{"compound": "CaGeTe2", "space_group": "Pm", "method": "MPB, on r²SCAN with the gap of HSE06", "shortest anomalous-dispersion wavelength λ_min of a waveguide [nm]": 1142}